Relaxed structures from a DFT study of N on O's site near the interface of Al2SiO5 on GaN(0001)

They can include metastable forms and reference structures, such as a clean host or a free molecule. Learned potentials proposed many of the starting structures, and made any amorphous part.

A periodic cell (Al60Ga150H8N151O151Si30, charge -1), relaxed in HSE06:
550
Lattice="11.037 11.47 0 -11.92 11.47 0 0.5053 -0.5656 23.5528" pbc="T T T"
N 7.237 8.601 0.042
N -10.475 10.139 0.049
N -8.329 12.395 0.038
N 3.148 12.395 0.041
N 0.472 1.661 0.065
N 2.698 3.964 0.098
N -3.397 5.551 0.093
N -1.194 7.847 0.084
N -4.236 8.604 0.062
N 0.995 10.138 0.056
N -2.094 10.872 0.088
N 9.384 10.871 0.079
N 0.031 13.136 0.068
N 2.263 15.433 0.102
N -3.841 17.023 0.077
N -1.626 19.317 0.074
Ga 3.635 7.538 0.537
Ga -3.456 12.198 0.501
Ga 8.019 12.194 0.497
Ga -6.532 12.964 0.502
Ga 4.946 12.961 0.505
Ga -4.345 15.202 0.544
Ga 1.422 5.298 0.643
Ga -1.599 6.005 0.629
Ga -4.775 6.824 0.643
Ga -7.83 7.534 0.55
Ga -5.622 9.835 0.574
Ga 5.848 9.829 0.558
Ga -8.653 10.558 0.602
Ga 2.821 10.555 0.598
Ga 7.138 15.2 0.555
Ga -7.409 15.984 0.587
Ga 4.076 15.984 0.594
Ga 0.988 16.768 0.644
Ga -2.042 17.477 0.618
Ga -5.225 18.294 0.623
Ga -0.79 3 0.652
Ga 0.588 8.334 0.673
Ga -2.538 9.085 0.738
Ga -11.808 11.378 0.721
Ga -0.33 11.384 0.727
Ga -9.673 13.662 0.696
Ga 1.805 13.663 0.701
Ga -1.231 14.475 0.651
Ga 0.154 19.803 0.664
Ga -2.984 20.549 0.718
N -3.877 3.741 2.522
N -7.856 7.562 2.542
N 3.615 7.565 2.534
N -5.627 9.882 2.536
N 5.847 9.883 2.524
N -3.446 12.16 2.481
N 8.03 12.161 2.478
N -6.52 12.915 2.48
N 4.956 12.917 2.485
N -4.319 15.211 2.51
N -0.787 2.981 2.596
N 1.429 5.297 2.59
N -1.65 6.041 2.583
N -4.752 6.811 2.596
N 0.563 8.336 2.602
N -8.715 10.619 2.559
N 2.759 10.621 2.56
N -11.821 11.38 2.635
N -0.343 11.382 2.642
N -9.625 13.663 2.617
N 1.854 13.664 2.622
N -1.227 14.451 2.593
N -7.409 15.969 2.553
N 4.074 15.969 2.562
N 0.992 16.767 2.589
N -2.091 17.511 2.57
N -5.197 18.282 2.576
N 0.127 19.805 2.592
N -2.972 20.572 2.633
N -2.529 9.103 2.65
Ga -2.566 2.468 3.178
Ga 2.754 3.998 3.198
Ga -0.332 4.767 3.222
Ga -3.43 5.525 3.192
Ga -6.529 6.289 3.184
Ga 4.946 6.291 3.167
Ga 1.888 7.065 3.24
Ga -1.202 7.819 3.244
Ga -4.319 8.596 3.216
Ga 7.156 8.595 3.198
Ga -7.394 9.341 3.185
Ga 4.081 9.342 3.179
Ga -10.47 10.118 3.237
Ga 1.006 10.119 3.245
Ga -2.126 10.902 3.233
Ga 9.351 10.9 3.22
Ga -5.201 11.659 3.173
Ga 6.275 11.657 3.169
Ga -8.272 12.397 3.199
Ga 3.205 12.396 3.205
Ga -3.008 13.94 3.173
Ga -6.084 14.7 3.16
Ga 5.395 14.699 3.171
Ga 2.314 15.468 3.204
Ga -0.774 16.238 3.213
Ga -3.874 16.997 3.176
Ga 1.449 18.534 3.238
Ga -1.643 19.29 3.226
Ga 0.531 1.702 3.252
Ga 0.089 13.174 3.257
N -2.554 2.468 5.133
N -3.429 5.526 5.147
N -6.53 6.291 5.141
N 4.946 6.295 5.122
N 7.156 8.601 5.145
N -7.403 9.352 5.146
N 4.072 9.355 5.141
N -5.197 11.653 5.129
N 6.278 11.657 5.128
N -2.994 13.934 5.123
N -6.086 14.702 5.113
N 5.393 14.703 5.13
N -3.872 16.999 5.127
N 0.541 1.701 5.194
N 2.745 3.992 5.152
N -0.333 4.762 5.165
N 1.871 7.066 5.183
N -1.209 7.832 5.186
N -4.319 8.597 5.165
N -10.486 10.126 5.18
N 0.99 10.126 5.191
N -2.112 10.895 5.175
N 9.365 10.9 5.162
N -8.286 12.404 5.152
N 3.191 12.405 5.163
N 0.099 13.169 5.199
N 2.304 15.461 5.158
N -0.773 16.231 5.153
N 1.432 18.534 5.178
N -1.648 19.305 5.167
Ga 0.098 -0.085 5.822
Ga 2.316 2.213 5.811
Ga -0.79 2.98 5.79
Ga -3.88 3.739 5.772
Ga 4.514 4.514 5.766
Ga 1.436 5.274 5.798
Ga -1.659 6.04 5.783
Ga -4.768 6.803 5.773
Ga 6.708 6.805 5.756
Ga -7.835 7.57 5.804
Ga 3.647 7.571 5.797
Ga 0.559 8.346 5.833
Ga -2.552 9.106 5.803
Ga 8.925 9.105 5.778
Ga -5.647 9.872 5.796
Ga 5.83 9.871 5.785
Ga -8.719 10.624 5.819
Ga 2.758 10.622 5.826
Ga -0.346 11.386 5.838
Ga -3.437 12.165 5.798
Ga 8.039 12.164 5.792
Ga -6.524 12.927 5.775
Ga 4.952 12.927 5.785
Ga 1.869 13.684 5.821
Ga -1.234 14.451 5.787
Ga -4.321 15.21 5.756
Ga 4.068 15.981 5.782
Ga 0.991 16.743 5.795
Ga -2.101 17.509 5.763
Ga 0.119 19.815 5.82
N -0.784 2.981 7.738
N -3.881 3.737 7.724
N 4.503 4.519 7.71
N 1.437 5.279 7.742
N -1.649 6.042 7.723
N -4.774 6.8 7.721
N 6.699 6.811 7.697
N -7.839 7.565 7.748
N 3.645 7.571 7.74
N 8.929 9.109 7.721
N -5.655 9.872 7.747
N 5.822 9.879 7.735
N -3.428 12.162 7.74
N 8.047 12.167 7.739
N -6.537 12.93 7.713
N 4.939 12.936 7.733
N -1.228 14.452 7.728
N -4.322 15.207 7.695
N 4.054 15.983 7.733
N 0.991 16.748 7.735
N -2.088 17.515 7.694
N 0.091 -0.086 7.78
N 2.309 2.209 7.776
N 0.567 8.364 7.783
N -2.549 9.102 7.753
N -8.728 10.622 7.779
N 2.747 10.621 7.789
N -0.356 11.383 7.798
N 1.86 13.684 7.789
N 0.132 19.834 7.766
Ga -3.429 5.537 8.312
Ga 7.158 8.59 8.344
Ga -3.874 17.008 8.285
Ga -1.65 19.304 8.329
Ga 0.528 1.702 8.389
Ga -2.545 2.478 8.375
Ga 2.761 4.01 8.393
Ga -0.324 4.764 8.357
Ga -6.535 6.284 8.4
Ga 4.948 6.283 8.396
Ga 1.891 7.063 8.388
Ga -1.206 7.831 8.365
Ga -4.325 8.585 8.363
Ga -7.413 9.333 8.428
Ga 4.073 9.332 8.43
Ga -2.135 10.881 8.433
Ga 9.35 10.878 8.405
Ga -5.205 11.673 8.354
Ga 6.271 11.667 8.354
Ga -8.272 12.399 8.411
Ga 3.194 12.401 8.414
Ga 0.072 13.179 8.402
Ga -2.993 13.956 8.379
Ga -6.096 14.72 8.352
Ga 5.376 14.723 8.368
Ga 2.298 15.487 8.411
Ga -0.774 16.235 8.351
Ga 1.437 18.524 8.394
Ga -10.487 10.145 8.459
Ga 0.987 10.147 8.475
N -3.407 5.547 10.237
N -3.853 17.043 10.182
N -1.617 19.308 10.248
N -2.532 2.498 10.336
N -0.309 4.759 10.306
N 1.894 7.061 10.317
N -1.175 7.815 10.299
N -4.337 8.568 10.299
N 7.155 8.594 10.273
N -5.213 11.694 10.277
N 6.264 11.699 10.284
N -2.978 13.967 10.314
N -6.12 14.724 10.269
N 5.366 14.742 10.316
N -0.765 16.233 10.288
N 1.433 18.515 10.326
N 0.508 1.701 10.351
N 2.746 4.01 10.357
N -6.539 6.26 10.355
N 4.94 6.261 10.352
N -7.418 9.3 10.382
N 4.074 9.304 10.383
N -2.174 10.868 10.408
N 9.313 10.884 10.37
N -8.278 12.389 10.374
N 3.192 12.398 10.381
N 0.054 13.179 10.361
N 2.277 15.495 10.384
N -10.499 10.184 10.463
N 0.974 10.181 10.487
Ga -1.648 6.042 10.848
Ga -2.102 17.534 10.801
Ga 2.295 2.21 10.882
Ga -3.885 3.796 10.858
Ga -4.762 6.781 10.89
Ga 6.728 6.794 10.862
Ga 0.579 8.33 10.937
Ga -5.638 9.887 10.893
Ga 5.854 9.878 10.912
Ga 4.957 12.944 10.94
Ga 1.834 13.686 10.893
Ga -4.337 15.299 10.921
Ga 0.12 19.805 10.914
Ga -0.775 3.009 10.97
Ga 4.53 4.496 11.041
Ga 1.441 5.304 10.951
Ga -2.571 9.03 10.999
Ga 8.921 9.037 10.97
Ga 11.045 11.412 11.027
Ga -3.488 12.214 10.973
Ga 8.002 12.188 10.954
Ga -6.509 12.954 10.951
Ga -1.249 14.498 10.986
Ga 4.043 15.985 11.046
Ga 0.939 16.774 11.021
Ga 3.642 7.518 11.107
Ga -8.668 10.604 11.107
Ga 2.814 10.599 11.105
Ga -0.442 11.427 11.052
Ga 3.179 18.987 11.087
H -2.455 8.662 12.483
H -2.771 20.273 12.465
O 6.905 6.636 12.65
O -5.484 10.274 12.619
O 6.048 10.258 12.64
O -2.094 17.329 12.63
O 2.233 2.071 12.745
O -3.899 3.811 12.708
O -1.687 5.654 12.689
O -4.627 6.399 12.676
O 0.938 8.19 12.744
N -4.431 15.416 12.723
O 0.504 19.726 12.711
O -3.595 12.543 12.84
O 7.905 12.523 12.834
O -6.476 13.267 12.815
O 5.02 13.28 12.805
O 1.798 13.563 12.754
O -0.396 0.364 12.889
O -0.369 3.149 12.877
O 4.118 4.164 12.905
O 1.181 5.454 12.851
O 3.545 7.087 12.885
O -8.195 10.509 12.886
O 3.311 10.48 12.873
O -0.833 11.873 12.905
O -0.807 14.668 12.864
O 3.731 15.621 12.925
O 0.647 16.934 12.932
O 3.115 18.496 12.851
Al 6.68 13.711 13.419
Al -4.793 13.819 13.418
Al -3.691 16.94 13.412
Al 0.615 1.762 13.509
Al -0.335 4.825 13.474
Al -3.279 5.419 13.502
Al 0.162 13.295 13.511
Al -8.047 13.723 13.589
Al 3.426 13.705 13.603
Al -0.969 16.329 13.586
Al 2.156 6.634 13.793
Al 1.74 18.063 13.781
Al 9.069 11.621 13.879
Al -2.425 11.678 13.881
O 8.19 10.037 14.046
O -3.329 10.098 14.016
Si 6.502 10.037 14.131
Si -5.013 10.066 14.101
Si 0.559 8.814 14.178
Si 0.156 20.323 14.153
Al -5.096 7.041 14.283
Al 6.388 7.053 14.281
Si 4.289 4.77 14.428
O 1.359 10.185 14.445
O -10.166 10.272 14.435
Si -8.618 10.847 14.383
Si 2.881 10.803 14.372
O -0.971 8.884 14.493
Si 3.871 16.218 14.453
O -3.325 7.038 14.602
O -2.63 15.964 14.601
O -1.356 20.234 14.565
O -5.504 8.638 14.657
O 5.994 8.64 14.728
O -8.468 12.412 14.69
O 3.021 12.37 14.661
O -3.769 18.435 14.656
O 5.55 5.631 14.808
Al -2.634 8.642 14.847
O 5.148 17.063 14.839
O -2.728 4.488 14.889
Al 8.882 8.56 14.899
O 0.922 19.11 15.038
O 2.952 5.495 15.098
O 1.158 7.527 15.068
O -4.686 13.88 15.122
O 6.7 13.855 15.092
O -7.787 14.73 15.124
O 3.689 14.708 15.143
O 2.546 16.959 15.111
O 0.767 1.693 15.184
O -0.285 5.243 15.244
O -5.433 11.176 15.162
O 6.083 11.176 15.17
O 0.36 13.231 15.186
O -2.158 12.21 15.469
O 9.285 12.187 15.46
O -0.614 16.897 15.458
O -7.929 10.299 15.83
O 3.575 10.284 15.829
Si -1.7 4.753 16.025
Si -2.088 16.3 16.057
Al 0.09 6.759 16.418
O -2.852 9.217 16.426
Al -0.026 18.331 16.365
O 8.65 9.208 16.451
Al 1.08 0.813 16.57
Al -6.29 11.089 16.644
Al 5.193 11.067 16.641
Al 0.646 12.332 16.568
Si -5.213 13.907 16.586
Si 6.27 13.888 16.587
Al -8.257 13.839 16.697
Al 3.247 13.848 16.743
O -6.577 12.977 16.826
O 4.906 12.968 16.846
O -1.795 14.857 16.83
O -1.367 3.376 16.857
O 1.748 3.498 16.944
O -10.693 10.565 16.899
O 0.786 10.61 16.872
Al 2.757 5.019 16.956
O -1.745 6.117 16.951
Al 9.057 12.744 17.02
Al -2.404 12.892 16.979
O 1.345 15.012 17.002
Al 2.401 16.497 16.987
O -2.575 17.483 16.982
O 6.196 15.335 17.241
O -5.331 15.352 17.237
O -9.218 12.447 17.305
O 2.274 12.461 17.3
O 1.435 6.162 17.413
O -0.299 8.168 17.389
Al -8.807 10.64 17.388
Al 2.669 10.643 17.372
O -0.705 19.568 17.369
O 7.364 13.059 17.549
O 1.177 17.705 17.456
O -4.109 13.099 17.557
Al 0.225 3.225 17.688
O 3.99 3.853 17.73
O 3.837 6.59 17.724
Al -0.204 14.747 17.698
O 3.556 18.068 17.697
O -4.693 6.774 17.769
O 6.612 6.757 17.796
Si -3.303 9.708 17.838
O -4.92 10.129 17.777
O 6.533 10.098 17.78
O 3.606 15.33 17.756
O -0.181 1.356 17.875
Si 8.139 9.65 17.856
O -0.601 12.888 17.877
Si 0.406 9.447 17.954
Si -0.021 20.854 17.969
Al -2.977 6.75 18.242
O -9.417 9.05 18.195
O 2.029 9.056 18.174
O -7.246 10.791 18.204
O 4.221 10.79 18.201
O -2.535 11.19 18.236
O 8.929 11.147 18.251
Al -3.602 18.135 18.277
Al 2.358 7.312 18.449
Si -6.081 6.889 18.544
Al 2.121 18.823 18.497
Si 5.237 6.872 18.581
Al -6.392 15.53 18.6
Al 5.151 15.542 18.61
O -2.986 8.457 18.832
O 8.392 8.393 18.85
O -0.63 15.617 19.138
O -0.141 4.064 19.164
Al 5.429 10.038 19.221
Al -6.015 10.058 19.219
O -0.207 10.22 19.195
Al -1.155 11.638 19.238
O -0.68 21.607 19.199
O -2.593 5.319 19.28
O -6.495 8.294 19.275
O 4.905 8.288 19.329
Al 10.322 11.575 19.259
Al -4.368 13.204 19.404
Al 7.107 13.188 19.407
O -3.139 16.782 19.395
O -2.314 2.543 19.488
O -2.747 14.025 19.491
O 5.301 5.544 19.589
O 4.986 17.046 19.57
Si -1.688 4.079 19.669
O -5.725 14.278 19.652
O 5.77 14.279 19.661
Si -2.161 15.578 19.692
O 6.655 11.544 19.978
O -4.816 11.551 19.985
O 2.054 6.962 20.064
O 1.667 18.438 20.071
O -0.783 0.883 20.898
O -1.221 12.375 20.899
O -6.113 10.011 21.08
O 5.351 10.015 21.081
O 1.424 2.565 21.329
O -1.332 3.81 21.299
O 2.322 4.725 21.328
O -2.083 7.296 21.325
O 6.351 7.473 21.347
O -10.175 11.092 21.304
O 1.304 11.097 21.323
O 0.989 14.041 21.326
O -1.757 15.28 21.307
O 1.899 16.195 21.33
O -2.51 18.785 21.324
O -5.114 7.49 21.363
O 2.919 9.041 21.38
O -8.532 9.053 21.381
O -3.434 9.845 21.363
O 8.035 9.841 21.352
O -4.253 13.449 21.356
O 7.226 13.432 21.363
O -7.313 14.078 21.427
O 4.178 14.087 21.43
Al -2.034 2.139 21.528
Al -5.796 5.867 21.53
Al 5.647 5.861 21.525
O 0.3 6.029 21.5
Si 2.398 6.356 21.511
O 4.034 6.678 21.528
Al 4.598 8.428 21.518
O 0.227 8.651 21.474
Si -4.715 10.795 21.487
Si 6.754 10.792 21.482
Al -2.473 13.616 21.528
Si -5.682 14.4 21.519
Si 5.81 14.398 21.531
O -5.239 15.943 21.517
O 6.266 15.939 21.524
O -0.122 17.504 21.491
Si 1.987 17.823 21.517
O 3.626 18.145 21.525
O -0.186 20.114 21.468
Al 0.471 4.228 21.602
Al -6.857 8.433 21.557
Al 0.039 15.706 21.608
Al -3.541 8.133 21.719
Al 7.929 8.122 21.691
Al 0.837 0.987 21.764
Al 3.053 3.207 21.807
Si -9.944 9.592 21.83
Si 1.516 9.592 21.836
Al 0.394 12.465 21.765
Al 2.62 14.675 21.811
Si -0.6 7.316 21.884
Si -1.027 18.788 21.874
H -2.932 5 22.628
H -1.584 10.226 22.625
H 9.891 10.228 22.615
H -7.874 11.834 22.573
H 3.601 11.832 22.575
H -3.376 16.472 22.612
N -4.738 11.126 23.259
N 6.737 11.124 23.255
N -2.005 1.93 23.43
N 2.309 6.523 23.386
N -2.447 13.402 23.429
N -5.604 14.158 23.425
N 5.88 14.157 23.432
N 1.887 17.994 23.385
N 0.217 4.17 23.534
N -5.993 5.714 23.548
N 5.47 5.715 23.541
N -6.839 8.739 23.511
N 4.629 8.739 23.495
N -0.217 15.645 23.534
